Calculated properties

With ωB97X-D3(BJ), we obtain for the reaction of ZrH$_{2}$F$_{2}$ with H$_{2}$ to form ZrH$_{3}$F and HF in the gas phase a length of the new zirconium–hydrogen bond in the first reaction product of 1.85 Å, a Mayer's bond order for the new zirconium-hydrogen bond in the first-listed product of 0.96, a partial atomic charge (Hirshfeld) on Zr in product 1 of 0.79 e, a H-F bond length in the second product (bond formed by the reaction) of 0.93 Å and a H-F Mayer BO (bond formed, product 2) of 0.97.